Calculated properties

Crystal  Symmetry  Functional  Remark  Bulk elastic modulus [GPa]
COTe  R3m  HSE06+D3  -  4
Mn6NO  R-3  DFT-PBEsol  not the ground state; doubtful  297
Cu2MgSiSSe3  Cm  PET-OMat-S (machine-learned potential)  -  64
YRu2BP  Cmcm  MACE-MPA-0 (machine-learned potential)  -  178